Simulation summary

An O atom (bonded to 2 In, 1 Ga and 1 Zn; 2.73 Å from the defect) at an O vacancy holding one H (charge +1; as H on metal; the missing O was bonded to 1 In, 1 Ga and 2 Zn; nearest metals Zn at 1.7 Å, Zn at 1.9 Å, Ga at 2.2 Å, In at 2.5 Å and Zn at 3.1 Å) in underdense amorphous InGaZnO4 of density 4.75 g/cm³ was studied in HSE06 on r²SCAN geometries (remark: such values missed their lab check; a learned potential made the glass), where its ¹⁷O QCC (C_Q) equals -3.12 MHz. Within HSE06 on r²SCAN geometries, an O atom (bonded to 1 In and 3 Zn; 3.48 Å from the defect) at interstitial H (charge -1; as H on metal; nearest metals Ga at 1.6 Å, Zn at 2.6 Å, Zn at 2.9 Å, Zn at 3.0 Å and Zn at 3.0 Å) in amorphous InGaZnO_x (In/Ga/Zn molar ratio 1/1/4) (remark: such values missed their lab check; a learned potential made the glass; usually not the lowest form at this charge) is found to have a ¹⁷O QCC (C_Q) of 3.52 MHz. Within r²SCAN, an O atom (bonded to 2 In and 1 Ga; 3.73 Å from the defect) at interstitial H (charge +1; as a hydroxyl; nearest metals Ga at 2.4 Å, In at 2.6 Å, In at 2.7 Å, In at 3.0 Å and Ga at 3.3 Å) in amorphous In-Ga-Zn oxide (In:Ga:Zn = 2:2:1) (remark: such values missed their lab check; a learned potential made the glass; includes a lasting rearrangement of the glass) is found to have a ¹⁷O QCC (C_Q) of 4.59 MHz and an asymmetry parameter η of the electric field gradient tensor of 0.37. An O atom (bonded to 1 In, 1 Ga and 2 Zn; 3.45 Å from the defect) at interstitial H (charge +1; as a hydroxyl; nearest metals Ga at 2.5 Å, In at 2.7 Å, Zn at 2.7 Å, In at 2.9 Å and Ga at 2.9 Å) in amorphous In-Ga-Zn oxide (In:Ga:Zn = 1:2:1) was studied in r²SCAN (remark: such values missed their lab check; a learned potential made the glass), where its ¹⁷O QCC (C_Q) equals 2.20 MHz and its asymmetry parameter η of the electric field gradient tensor equals 0.62. An O atom (bonded to 2 In and 1 Ga at 1.82 to 2.04 Å) in amorphous InGaZnO_x (In/Ga/Zn molar ratio 3/1/2) (quenched structure 3, no defects) was studied in LAK on r²SCAN geometries (remark: such values missed their lab check; a learned potential made the glass), where its ¹⁷O QCC (C_Q) equals 5.06 MHz. Within r²SCAN, an O atom (bonded to 1 In, 1 Ga and 2 Zn at 1.81 to 2.55 Å) in amorphous In-Ga-Zn oxide (In:Ga:Zn = 2:1:1) (defect-free, quenched sample 5) (remark: such values missed their lab check; a learned potential made the glass) is found to have a ¹⁷O QCC (C_Q) of -4.58 MHz and an asymmetry parameter η of the electric field gradient tensor of 0.79. Within r²SCAN, an O atom (bonded to 1 Ga and 2 Zn; 3.77 Å from the defect) at interstitial H (charge +1; as a hydroxyl; nearest metals Zn at 2.4 Å, Zn at 2.6 Å, Zn at 2.6 Å, Zn at 3.0 Å and Ga at 3.0 Å) in a-Ga-Zn-O (cation ratio Ga:Zn = 1:5) (remark: such values missed their lab check; a learned potential made the glass) is found to have a ¹⁷O QCC (C_Q) of 4.02 MHz and an asymmetry parameter η of the electric field gradient tensor of 0.45. An O atom (bonded to 3 Ga; 3.16 Å from the defect) at interstitial H (charge +1; as a hydroxyl; nearest metals Ga at 2.4 Å, Ga at 2.5 Å, Ga at 2.8 Å, Ga at 3.3 Å and Ga at 3.3 Å) in non-crystalline Ga2O3 was studied in LAK on r²SCAN geometries (remark: such values missed their lab check; a learned potential made the glass; includes a lasting rearrangement of the glass), where its ¹⁷O QCC (C_Q) equals 4.52 MHz. Within LAK on r²SCAN geometries, an O atom (bonded to 3 In; 3.54 Å from the defect) at an O vacancy (charge 0; the missing O was bonded to 3 In and 1 Ga; nearest metals Ga at 1.6 Å, In at 1.9 Å, In at 2.4 Å, In at 2.5 Å and In at 3.7 Å) in amorphous In-Ga oxide (In:Ga = 3:1) (remark: such values missed their lab check; a learned potential made the glass) is found to have a ¹⁷O QCC (C_Q) of 5.28 MHz. Within LAK on r²SCAN geometries, an O atom (bonded to 3 In and 1 Zn at 2.03 to 2.34 Å) in a-In-Zn-O (cation ratio In:Zn = 1:2) (quenched structure 1, no defects) (remark: such values missed their lab check; a learned potential made the glass) is found to have a ¹⁷O QCC (C_Q) of 2.28 MHz. An O atom (bonded to 4 In; 3.86 Å from the defect) at an O vacancy holding one H (charge -1; as H on metal; the missing O was bonded to 3 In; nearest metals In at 2.1 Å, In at 2.4 Å, In at 2.5 Å, In at 3.2 Å and In at 3.6 Å) in amorphous In2O3 was studied in LAK on r²SCAN geometries (remark: such values missed their lab check; a learned potential made the glass; it may ionize in a larger cell; metals trap two of the electrons, and in HSE06 such forms are almost never as stable as charge +1; includes a lasting rearrangement of the glass), where its ¹⁷O QCC (C_Q) equals 2.41 MHz. Within HSE06 on r²SCAN geometries, an O atom (bonded to 1 Ga and 3 Zn; 3.55 Å from the defect) at an O vacancy holding two H (charge +2; as one H on metal and a hydroxyl; the missing O was bonded to 2 Ga and 1 Zn; nearest metals Ga at 1.7 Å, Ga at 2.1 Å, Zn at 2.2 Å, Zn at 3.3 Å and Zn at 3.5 Å) in a-Ga-Zn-O (cation ratio Ga:Zn = 1:1) (remark: such values missed their lab check; a learned potential made the glass; the sign means little, as η is near 1) is found to have a ¹⁷O QCC (C_Q) of 3.34 MHz.